First-principles data

At the r2SCAN level, Pt₅In (010) [Cmmm] (film 17.9 angstroms in thickness) shows a mean distance to the nearest neighbour of 2.777 Å, a distance between the film's outermost nuclei of 15.87 Å and a shortest distance between two atoms of 2.759 Å.
At the r2SCAN level, Sr4Ir4Ga2SiGe [I4mm] shows a density of 8.065 g/cm³, a mean distance to the nearest neighbour of 2.694 Å, a lattice constant a of 6.048 Å, a lattice constant c of 15.30 Å, a mean distance from Ge to its 4 nearest neighbours of 2.497 Å and a mean distance from Si to its 4 nearest neighbours of 2.391 Å.
At the PBEsol level, Hf₃AlN [Cmcm] shows a density of states within about 0.4 eV of the Fermi level of 0.508 states/eV per atom.
At the r²SCAN+rVV10 level, a neutral Ni monovacancy (next to 4 Al, 4 Cu and 4 Ni) in Ni₃CuAl₂ [Cmmm] (36-atom supercell, elemental reference states) (remark: doubtful: it includes the strain energy of another functional's geometry) shows a defect formation energy of 1.53 eV.